Computed values

With r2SCAN meta-GGA, we obtain for ordered Zr0.75Ti0.25Sb (R3) a Fermi-level DOS projected onto Zr 4d orbitals (per eV per Zr atom) of 0.64, a Fermi-level DOS projected onto Ti 3d orbitals (per eV per Ti atom) of 1.10, a Fermi-level DOS projected onto Sb 5s orbitals (per eV per Sb atom) of 0.013 and a Fermi-level DOS projected onto Sb 5p orbitals (per eV per Sb atom) of 0.12.
With r2SCAN meta-GGA, we obtain for La3IrPt2Ga3 (P-62m) a Fermi-level DOS projected onto La 5d orbitals (per eV per La atom) of 0.56, a Fermi-level DOS projected onto La 4f orbitals (per eV per La atom) of 0.097, a Fermi-level DOS projected onto Ir 5d orbitals (per eV per Ir atom) of 0.34, a Fermi-level DOS projected onto Pt 5d orbitals (per eV per Pt atom) of 0.13, a Fermi-level DOS projected onto Ga 4s orbitals (per eV per Ga atom) of 0.032 and a Fermi-level DOS projected onto Ga 4p orbitals (per eV per Ga atom) of 0.48.